First-principles data

Q: What does DFT (r2SCAN) give for Ba2AgInO4 (space group P4/mmm)?
A: The magnetic moment is 0.00 μB/atom.